When Tc incorporated on the Zn sublattice in zincite (zinc(II) oxide) (lowest-energy structure taken separately for each charge) is calculated with HSE (remark: not checked against measurements), the lowest principal value of the elastic dipole (positive if it expands the crystal) (charge +1, Fermi level at the valence band top) is 4.3 eV, the middle principal value of the elastic dipole (positive if it expands the crystal) (charge +1, Fermi level at the valence band top) is 10.5 eV and the highest principal value of the elastic dipole (positive if it expands the crystal) (charge +1, Fermi level at the valence band top) is 13.7 eV.

We ran HSE on a substitutional boron impurity at the carbon site next to a substitutional germanium impurity at the silicon site (B_C–Ge_Si) in 4H-carborundum (lowest-energy configuration for each charge state) (remark: the spin is unsure; not checked against measurements) and found that its lowest principal value of the elastic dipole (positive if it expands the crystal) (charge +1, Fermi level at the valence band top) is 7.9 eV, its middle principal value of the elastic dipole (positive if it expands the crystal) (charge +1, Fermi level at the valence band top) is 9.2 eV and its highest principal value of the elastic dipole (positive if it expands the crystal) (charge +1, Fermi level at the valence band top) is 14.6 eV.

We ran DD-r2SCAN on a substitutional scandium impurity at the aluminum site (Sc_Al) in corundum (aluminum(III) oxide) (lowest-energy configuration for each charge state) (remark: the supercell may bias an open shell's anisotropy; not checked against measurements) and found that its lowest principal value of the elastic dipole (positive if it expands the crystal) (charge -1, Fermi level at the valence band top) is 9.2 eV, its middle principal value of the elastic dipole (positive if it expands the crystal) (charge -1, Fermi level at the valence band top) is 22.9 eV and its highest principal value of the elastic dipole (positive if it expands the crystal) (charge -1, Fermi level at the valence band top) is 24.1 eV.

When a substitutional iron impurity at the aluminum site (Fe_Al) in rhombohedral lanthanum aluminium oxide (lowest-energy configuration for each charge state) is calculated with DD-r2SCAN (remark: rough, as the host's stress is far from linear; the spin is unsure; the supercell may bias an open shell's anisotropy; not checked against measurements), the lowest principal value of the elastic dipole (positive if it expands the crystal) (charge +1, Fermi level at the valence band top) is -0.8 eV, the middle principal value of the elastic dipole (positive if it expands the crystal) (charge +1, Fermi level at the valence band top) is -0.3 eV and the highest principal value of the elastic dipole (positive if it expands the crystal) (charge +1, Fermi level at the valence band top) is 0.7 eV.